We ran harmonic transition-state theory on optB88-vdW//rev-vdW-DF2 on the elementary step CH3C(CH3)OH* + * → CH3C(CH2)OH* + H* on Ir(111) (remark: the same calculation in rev-vdW-DF2 missed its lab check on barriers) and found that its base-10 logarithm of the forward reaction rate constant in s⁻¹ at 200 °C is 7.6, its base-10 logarithm of the forward reaction rate constant in s⁻¹ at 300 °C is 8.5, its base-10 logarithm of the forward reaction rate constant in s⁻¹ at 400 °C is 9.1 and its common logarithm of the rate constant of the back reaction in s⁻¹ per site, at 300 °C and unit coverages is 5.7.
When a single Mo adatom on Ru(0001) with Pb in a quarter of its top layer is calculated with r2SCAN+rVV10 (remark: not checked against measurements; the adatom is metastable, as it's lower once it enters or rearranges the surface; the program warned about an electronic state; the slab's magnetism may be an artefact; the added element's arrangement is assumed), the hopping diffusion barrier E_hop along the lowest-barrier direction is 1.606 eV and the exchange-mechanism migration barrier of the adatom at the surface is 1.535 eV.
We ran DD-PBE0 on oxygen vacancy in amorphous In–Ga–Zn–O (In:Ga:Zn = 1:1:2) (162-atom supercell, sample 6) (remark: a learned potential made the glass; not checked against measurements) and found that its depth of the thermodynamic transition level ε(+2/0) below the CBM, using the most stable site for each charge is 0.39 eV.
We ran r2SCAN-D4//ωB97X-D3(BJ) on the gas-phase addition WO2Cl2 + SiH4 → WO(SiH3)(OH)Cl2 (remark: not checked against measurements) and found that its reaction enthalpy ΔHr (298 K) is 49.4 kJ mol⁻¹.
We ran rev-vdW-DF2 on substitutional P at the Nb site 4.1 Å below the Si-terminated NbSi2(10-12) surface (P does not stay on-site when relaxed) (remark: this method missed its lab check on pure metals; metastable, as a structure with a displaced host atom lies lower) and found that its substitutional incorporation energy (P source: gaseous PH3 minus 3/2 H2, Nb sink: crystalline Nb) is 3.47 eV.
When interstitial H in amorphous InGaZnO4 of low density (4.75 g/cm³) (168-atom sample no. 3) is calculated with r2SCAN meta-GGA (remark: a learned potential made the glass; not checked against measurements), the E_mean over all O sites − E_min (lowest found), charge state +1 is 0.98 eV and the energy standard deviation across all O sites, charge +1 is 0.41 eV.
When gaseous MgCl(OEt)⁻ (doublet, anion of: chloro(ethoxo)magnesium) is calculated with ωB97X-D3(BJ), the d(Mg–Cl) is 2.318 angstrom, the d(Mg–O) is 1.871 angstrom and the ∠Cl–Mg–O is 115 degrees.
When YNiC2 in Amm2 (r2SCAN-optimized geometry with lattice parameters a < b < c) is calculated with PBEsol + Boltzmann transport with a constant mean free path (remark: the same calculation in r2SCAN missed its lab check; the lattice has imaginary phonons at 295 K in one or more functionals; so anisotropic that a polycrystal's value can lie far from the mean), the single-band carrier concentration at 295 K from the absolute value of the mean RH is 1.56 ×10²² cm⁻³ and the Hall mobility at 295 K divided by the mean free path in nm is 1.94 cm2/V·s.
We ran harmonic transition-state theory on r2SCAN+rVV10//rev-vdW-DF2 on the surface step BHOC(CH3)(CHC(CH3)(O))* → BOC(CH3)(CHC(CH3)(O))* + H* on the Cu(111) surface (remark: the same calculation in rev-vdW-DF2 missed its lab check on barriers) and found that its base-10 logarithm of the forward reaction rate constant in s⁻¹ at 200 °C is 10.2, its base-10 logarithm of the forward reaction rate constant in s⁻¹ at 300 °C is 10.7, its base-10 logarithm of the forward reaction rate constant in s⁻¹ at 400 °C is 11.2 and its common logarithm of the rate constant of the back reaction in s⁻¹ per site, at 300 °C and unit coverages is 10.1.
We ran PBEsol + defect scattering theory on off-center H on Co's site in CoSi in P213 (remark: not checked against measurements; only the initial slope, as a whole at.% may add far less; may not be converged with the cell's size) and found that its residual resistivity per atomic percent in the dilute limit is 299 μΩ cm per at.%.
We ran r2SCAN+rVV10 on single Rh atom on free-standing monolayer 1H-MoS2 with one S of the top layer substituted by O (adsorption geometry, approach from the underside) and found that its atoms-in-molecules (AIM) charge on Rh is 0.28 e, its atomic moment of rhodium by Hirshfeld analysis is 0.65 μB, its net spin magnetization is 1 μB, its shortest Rh–S interatomic distance is 2.25 angstrom and its shortest Rh–Mo interatomic distance is 2.73 angstrom.
When interstitial H at the (011) twin boundary in C54 TiSi2 (0.88 solute atoms per nm², with a the shortest axis and c the longest) is calculated with DFT (PBEsol) (remark: not checked against measurements), the segregation energy at the most favorable site relative to the corresponding bulk TiSi2 site, negative if segregating is -0.47 eV.
We ran r2SCAN ΔSCF on r2SCAN+rVV10 geometries on a Ta atom (in C8H24N4Ta; bonded to 4 N, and to 2 O of the surface) of reacted Ta(NMe2)5 (split into C8H24N4Ta (on Mo and O) and C2H6N (on Mo)) on Mo(110)-(2×1) with 0.5 ML of O in threefold hollow sites (adsorbate coverage of 0.89 per nm²) (remark: not checked against measurements; other products may be lower; less sure for a transition metal in a compound) and found that its core-level Ta 4f7/2 binding-energy shift (relative to Ta bonded to 5 N in gaseous Ta(NMe2)5, after adding the adsorbate-free surface's work function) is 0.97 eV, its initial-state part of the Ta 4f7/2 shift (relative to Ta bonded to 5 N in gaseous Ta(NMe2)5, after adding the adsorbate-free surface's work function) is 3.01 eV and its final-state (screening) part of the Ta 4f7/2 shift (relative to Ta bonded to 5 N in gaseous Ta(NMe2)5, after adding the adsorbate-free surface's work function) is -2.04 eV.
We ran HSE06 + one-dimensional multiphonon theory on a missing O atom in hexagonal lanthana in P-3m1 (O site with La coordination number 6 and average bond distance 2.73 Å, supercell moment 0 μB for charge 0, 1 μB for charge -1) (remark: one charge is never the lowest (negative U); from an extrapolated curve; such values missed their lab check badly, and real capture can be far faster) and found that its σn(T = 300 K) for direct multiphonon capture of an electron at a defect of charge 0 is 2.4e-16 cm², its σn(T = 150 K) for direct multiphonon capture of an electron at a defect of charge 0 is 2.4e-17 cm², its σn(T = 450 K) for direct multiphonon capture of an electron at a defect of charge 0 is 6.8e-16 cm², its nonradiative electron capture coefficient at 300 K, direct multiphonon emission, for a center initially in charge state 0 is 2.8e-09 cm³/s and its Ea of the electron capture cross section around 300 K, defect initially in charge state 0 is 0.08 eV.
We ran ωB97M-V//ωB97X-D3(BJ) on the CN + I⁺ dissociation channel of isolated ICN⁺ (parent molecule: cyanogen iodide) (remark: not checked against measurements) and found that its dissociation energy at 0 K is 3.06 eV.
When Al(CH3)ClI* -> Al(CH3)I* + Cl* on γ-TiAl(110) with Al termination is calculated with rev-vdW-DF2 (remark: this method puts whole depositions too far uphill), the energy of reaction with all species adsorbed separately is 0.16 eV.
When the band of the twist of GeH2 bonded to two Si (mixed with the wag of GeH2 bonded to two Si; one mode per cell) at the reacting site before the step Cl* + H* → HCl(g) (with one atom from each of two neighbouring top atoms that aren't dimerised (SiH-Cl and GeH-H); each site atom also has an outer H) on Si(001)-(2×1) slab with the remaining surface sites passivated by hydrogen (lateral cell size 2.4 nm²) is calculated with r2SCAN+rVV10, the harmonic normal-mode frequency is 574 cm-1 and the vibrational wavenumber in the harmonic approximation with hydrogen exchanged for deuterium is 407 cm-1.
We ran ωB97M-V/SMD//B3LYP-D4 on Si-N bond breaking by H2O (aqueous, Si3N4 cluster model Si(NH2)(OH)2-NHSiH3) (associative reaction in pure water with 3 more waters included explicitly) (remark: this method missed its lab check; ωB97M-V's Si-N barriers are far below those from measured etch rates) and found that its contribution of the gas-phase electronic energy to Δ‡G at T = 25 °C is 54.7 kJ mol⁻¹, its continuum solvation contribution to the Gibbs energy of activation at 25 °C is -41.4 kJ mol⁻¹, its zero-point energy contribution to the Gibbs free energy of activation at 25 °C is -1.2 kJ mol⁻¹, its thermal contribution to the activation enthalpy (excluding zero-point energy) at 25 °C is -1.6 kJ mol⁻¹ and its contribution of the entropy of activation to ΔG‡ at 25 °C (−TΔS‡) is 43.3 kJ mol⁻¹.
We ran r2SCAN meta-GGA on an In atom (bonded to 5 O at 2.06 to 2.28 Å) in amorphous InGaZnO_x (In/Ga/Zn molar ratio 10/1/1) (defect-free, melt-quenched sample 1) (remark: such values missed their lab check, which had only other elements; a learned potential made the glass) and found that its nuclear quadrupole interaction constant C_Q(¹¹⁵In) is 211 MHz and its quadrupole asymmetry parameter η is 0.38.
When an added Cu atom in a-Ru72B28 (largest-void insertion with ionic relaxation, mean of the per-site values) is calculated with r2SCAN meta-GGA (remark: a learned potential made the glass), the Cu Bader charge at the local minimum is 0.12 e, the volume of the Bader basin of Cu at its resting site is 10.2 Å3, the Cu magnetic moment at the energy minimum is 0.0 μB and the first-neighbour distance of the Cu atom at its local energy minimum is 2.12 angstrom.
We ran ωB97M-V//r2SCAN+rVV10 on the reaction AlBr* + F* + HBr(g) → AlBr2* + HF(g) at a top Al atom (originally bonded to 5 F) on fivefold-coordinated site on the α-AlF3 (01-12) surface (lateral cell area of 1.92 nm²) (remark: not checked against measurements; a state may be metastable) and found that its ΔE of ligand uptake is 0.53 eV.
When the reaction GeH4 → GeH3* + H* (with the H going to the surface's O) on amorphous HfO2 with 6.7 OH per nm² (1.19 nm² cell) is calculated with r2SCAN+rVV10 (remark: one patch of a glass that a learned potential made; other bonds change too), the transition-state Bader charge of the reacting Hf atom is 2.68 e, the transition-state Bader charge of the reacting O atom is -1.26 e, the transition-state Bader charge of the reacting Ge atom is 0.78 e and the transition-state Bader charge of the reacting H atom is 0.32 e.
When a free pair of neutral vanadium and silver atoms (lowest state found, a positive value means Ag is the positive end of the dipole) is calculated with scalar-relativistic r2SCAN, the dipole moment μ at an interatomic distance of 0.25 Å is 0.34 D, the dipole moment μ at an interatomic distance of 0.3 Å is 1.20 D, the dipole moment μ at an interatomic distance of 0.35 Å is 1.98 D, the dipole moment μ at an interatomic distance of 0.4 Å is 1.44 D, the dipole moment μ at an interatomic distance of 0.45 Å is -1.97 D and the dipole moment μ at an interatomic distance of 0.5 Å is -2.01 D.
We ran ωB97M-V//ωB97X-D3(BJ) on F atom loss from gas-phase C2F5COF⁻ to give CF2CF2CFO⁻ (parent molecule: pentafluoropropionyl fluoride) (remark: not checked against measurements) and found that its dissociation energy at 0 K is 3.72 eV.